DFT results

Task: estimate the r2SCAN+rVV10 result for a free-standing Hf0.5Zr0.5O2 slab (parent phase: antipolar orthorhombic Pbca, orientation: (001), cation layers: 6) (top and bottom each with 2 replacement(s) of one O by 2 F per 53 Å² cell, alternating atomic layers of Hf and Zr, (hkl) in the 10.0 × 5.2 × 5.1 Å setting) (remark: not checked against measurements).
Answer: surface stress along the cell's 5.24 Å edge (positive if tensile) -0.22 N/m, surface stress perpendicular to the cell's 5.24 Å edge (positive if tensile) 0.75 N/m and magnitude of the shear surface stress along the cell's 5.24 Å edge 0.01 N/m